Calculated properties

Task: estimate the r²SCAN result for Ge_Zr-V_Zr in monoclinic ZrO₂ [P2₁/c] (remark: Ge_Zr–v_Zr(-4) may not be converged).
Answer: energy of the lowest-lying structure found with net charge -4 and pair distance 4.56 Å, referenced to the closest pair 0.62 eV

Q: What does r²SCAN give for Cl_S-Se_S in 2H-MoS₂ [P6₃/mmc]?
A: The energy of the lowest-lying structure found with net charge +1 and pair distance 4.44 Å, referenced to the closest pair is -0.03 eV and the energy of the lowest-lying structure found with net charge +1 and pair distance 4.77 Å, referenced to the closest pair is 0.01 eV.

Task: estimate the r²SCAN result for F_O-Zr_Ga in β-Ga₂O₃ [C2/m].
Answer: energy of the lowest-lying structure found with net charge +2 and pair distance 3.64 Å, referenced to the closest pair -0.10 eV

Task: estimate the r²SCAN result for B_Si-N_O in HfSiO₄ [I4₁/amd].
Answer: energy of the lowest-lying structure found with net charge -2 and pair distance 3.3 Å, referenced to the closest pair -0.25 eV, energy of the lowest-lying structure found with net charge -2 and pair distance 3.53 Å, referenced to the closest pair -0.33 eV, energy of the lowest-lying structure found with net charge -2 and pair distance 3.99 Å, referenced to the closest pair -0.38 eV and energy of the lowest-lying structure found with net charge -2 and pair distance 4.34 Å, referenced to the closest pair -0.37 eV

Task: estimate the r²SCAN result for N_O-Sr_La in rhombohedral LaAlO₃.
Answer: energy of the lowest-lying structure found with net charge -2 and pair distance 4.56 Å, referenced to the closest pair -0.08 eV, energy of the lowest-lying structure found with net charge -2 and pair distance 4.64 Å, referenced to the closest pair -0.09 eV, energy of the lowest-lying structure found with net charge -2 and pair distance 4.65 Å, referenced to the closest pair -0.09 eV and energy of the lowest-lying structure found with net charge -2 and pair distance 4.74 Å, referenced to the closest pair -0.09 eV

Q: What does r²SCAN give for Li on Ga's site next to O on N's site in wurtzite GaN [P63mc]?
A: The energy of the lowest-lying structure found with net charge -1 and pair distance 3.23 Å, referenced to the closest pair is 0.85 eV, the energy of the lowest-lying structure found with net charge -1 and pair distance 3.73 Å, referenced to the closest pair is 0.93 eV, the energy of the lowest-lying structure found with net charge -1 and pair distance 3.74 Å, referenced to the closest pair is 0.93 eV and the energy of the lowest-lying structure found with net charge -1 and pair distance 4.54 Å, referenced to the closest pair is 0.95 eV.

Task: estimate the r²SCAN result for Sn_In-V_O in bixbyite In₂O₃.
Answer: energy of the lowest-lying structure found with net charge +3 and pair distance 4.78 Å, referenced to the closest pair -0.27 eV and energy of the lowest-lying structure found with net charge +3 and pair distance 4.98 Å, referenced to the closest pair -0.25 eV

Q: What does r²SCAN give for Al_Si-V_Si in diamond cubic Si?
A: The energy of the lowest-lying structure found with net charge -1 and pair distance 3.85 Å, referenced to the closest pair is 0.81 eV, the energy of the lowest-lying structure found with net charge -1 and pair distance 4.52 Å, referenced to the closest pair is 1.29 eV and the energy of the lowest-lying structure found with net charge -1 and pair distance 5.45 Å, referenced to the closest pair is 1.29 eV.

Q: What does r²SCAN give for Ga_Zn-V_Zn in InGaZnO₄ [P2/m] (an ordered alloy)?
A: The energy of the lowest-lying structure found with net charge -1 and pair distance 4.61 Å, referenced to the closest pair is 0.24 eV and the energy of the lowest-lying structure found with net charge -1 and pair distance 4.68 Å, referenced to the closest pair is 0.17 eV.

Q: What does r²SCAN give for F_O-Si_Ge in rutile GeO₂?
A: The energy of the lowest-lying structure found with net charge +1 and pair distance 3.35 Å, referenced to the closest pair is 0.10 eV, the energy of the lowest-lying structure found with net charge +1 and pair distance 3.45 Å, referenced to the closest pair is 0.17 eV, the energy of the lowest-lying structure found with net charge +1 and pair distance 3.93 Å, referenced to the closest pair is 0.12 eV, the energy of the lowest-lying structure found with net charge +1 and pair distance 4.33 Å, referenced to the closest pair is 0.11 eV and the energy of the lowest-lying structure found with net charge +1 and pair distance 4.41 Å, referenced to the closest pair is 0.13 eV.

Q: What does r²SCAN give for Ga on As's site next to a vacancy of As in zinc-blende GaAs [F-43m] (remark: Ga_As–v_As can rearrange into a lower defect)?
A: The energy of the lowest-lying structure found with net charge +1 and pair distance 5.67 Å, referenced to the closest pair is 0.62 eV.

Task: estimate the r²SCAN result for Be on B's site next to Be on B's site in cubic BAs [F-43m].
Answer: energy of the lowest-lying structure found with net charge -2 and pair distance 4.78 Å, referenced to the closest pair -0.14 eV

Task: estimate the r²SCAN result for Hf_La-Sr_La in A-La₂O₃.
Answer: energy of the lowest-lying structure found with net charge 0 and pair distance 5.45 Å, referenced to the closest pair 0.09 eV and energy of the lowest-lying structure found with net charge 0 and pair distance 5.51 Å, referenced to the closest pair 0.06 eV

Q: What does r²SCAN give for Ti_Al-Zn_Al in wurtzite AlN?
A: The energy of the lowest-lying structure found with net charge 0 and pair distance 4.37 Å, referenced to the closest pair is 0.27 eV.

Q: What does r²SCAN give for C_Si-Ga_Si in zinc-blende SiGe [F4̄3m] (an ordered alloy) (remark: C_Si–Ga_Si(-1) can rearrange into a lower defect)?
A: The energy of the lowest-lying structure found with net charge -1 and pair distance 5.55 Å, referenced to the closest pair is 0.04 eV.

Q: What does r²SCAN give for As_Si-Ti_Si in 4H-SiC?
A: The energy of the lowest-lying structure found with net charge +1 and pair distance 4.36 Å, referenced to the closest pair is -0.03 eV.